First-principles data

* single aluminum adatom at the B-type step edge, with its triangular microfacet, on silver (111): r2SCAN+rVV10 (remark: the adatom is metastable, as it's lower once it enters or rearranges the surface) dNN(Ag) at the step foot 2.58 Å, qB at the foot of the step 0.90 e, absolute Hirshfeld spin moment at the foot of the step 0.00 μB